Within LDA (VWN), SiO2 in No. 141 (at a pressure of 1.5 GPa) (remark: doubtful: it includes the strain energy of another functional's geometry) is found to have an enthalpy difference with respect to the Fd-3m structure of -17.93 meV atom⁻¹.